## PdMg5 [P-62m]
hybrid DFT (HSE06) results
DOS within ~0.2 eV of E<sub>F</sub>: 0.323 states/eV per atom

## ZrSe<sub>5</sub> [No. 63]
r2SCAN+D3(BJ) results
length of lattice vector a: 3.705 Å
unit-cell parameter b: 13.78 Å
cell length c: 12.34 Å
D<sub>calc</sub>: 5.124 g cm⁻³
nearest-neighbor distance averaged over all atoms: 2.542 Å
average bond length from Zr to its 8 closest atoms: 2.740 Å

## Cu<sub>2</sub>CdSnTeS<sub>3</sub> [No. 8]
DFT (PBEsol) results
average volume per atom: 22.6 Å3/atom

## 3R-ZnIn<sub>2</sub>S<sub>4</sub>, +1.5% biaxial strain in the (0001) plane
DFT (LDA) results
minimum optical phonon frequency ω<sub>min</sub> at the Γ point (imaginary modes negative): 34.48 1/cm